r2SCAN+rVV10 predicts that the reaction Si-CH3 + CH3OH → Si-OCH3 + CH4 of one molecule with one Si-CH3 bond in hydrogenated a-SiC containing 42 atom % H (Si40C44H60 supercell) (at a typical 1.89 Å Si–C bond (attacked Si with CN = 4 to C, leaving C bound to 3 H + 1 Si, angles 111°, 111° and 112° to the bond), at the saddle point) (remark: the glass is a bond-switching model) has a Bader charge of the attacked Si of 2.65 e, a Bader charge of the leaving C of -0.45 e, a Bader charge of the molecule's O of -1.27 e and a Bader charge of the transferred H of 0.50 e.